Computed values

With DFT (r2SCAN), we obtain for Mo3Ge2Si4 (space group Immm) a volume of 13.9 Å³/atom. Calculations on the (001) surface of Ba8SnO6 (space group I4/mmm) with DFT (r2SCAN) (remark: on the Ba2O side of (001), C next to Ba, H to Ba and O) yield a barrier to splitting gaseous CH4 in r2SCAN of 0.58 eV, a barrier to splitting adsorbed CH4 in r2SCAN of 0.67 eV and a transition-state energy for splitting CH4 in r2SCAN of 0.58 eV. With DFT (r2SCAN), we obtain for the (10-14) surface plane of Ta4CN3 (space group P6_3/mmc) a work function of 3.86 eV. Calculations on KSc4As3Te2 (space group R-3m) with DFT (r2SCAN) yield a bulk modulus of 59 GPa. With band alignment in G0W0 (on r²SCAN's bands), we obtain for the (001) surface plane of BeCdZn2P8 (space group C2) an ionisation energy by G0W0 of 5.18 eV and an electron affinity by G0W0 at the most stable face of 3.21 eV. With DFT (r2SCAN), we obtain for a neutral N vacancy defect in Be2AlSi2N5 (space group P2_1) a change of the net moment by a vacancy of 1 μB. Calculations on the (01-12) surface plane of YCu3Au2 (space group R3m) with DFT (r2SCAN) yield a surface energy of 1.40 J/m2. Calculations on Co16Al15B (space group Fm-3m) with DFT (r2SCAN) yield a bulk modulus of 184 GPa. With DFT (r2SCAN), we obtain for Rb3Y18Sn4Se17 (space group Cm) a volume of 27.2 Å³/atom. Calculations on PbIn2Te4 (space group R-3m) with HSE06+D3 yield a volume of 35.2 Å³/atom. With DFT (r2SCAN), we obtain for GdCuMg14Se16 (space group Fmm2) an energy of formation of -1.42 eV/atom. With DFT (r2SCAN), we obtain for Pt4Au7Cd (space group P3m1) a density of 18.73 g/cm³, an energy above competing phases of 32 meV/atom, a cohesive energy of 4.03 eV/atom and a states at Fermi level of 0.43 per eV per atom. Calculations on PmBO3 (space group Pnma) with DFT (r2SCAN) yield a volume of 11.5 Å³/atom. Calculations on the (0001) surface plane of Zr3HgC2Sb2 (space group R-3m) (differently terminated) with DFT (r2SCAN) yield a work function of 5.02 eV. With hybrid DFT (HSE06), we obtain for Tl2ThI6 (space group C2/c) a calculated band gap of 2.91 eV. With DFT (r2SCAN), we obtain for CaAgGe (space group Pnma) a volume of 21.5 Å³/atom.